DFT results

crystal; symmetry; case; functional; N(E) within ~0.4 eV of EF [states/eV per atom]
monoclinic Ge3Ni5Pt3Si5; #8; Ag_Ni defect (next to 3 Ge, 3 Ni, 1 Pt and 3 Si), 1 out of 10; HSE06 hybrid DFT; 0.252
Ba2Mg2AlGa; Imma; -; DFT-LDA; 0.775
Mg4Rh2AuCu; R-3m; -; DFT (PBEsol); 0.378
tetragonal BiLa7N2Sb2; #139; F_N defect, doped with 25% fluorine; r2SCAN+SOC; 0.847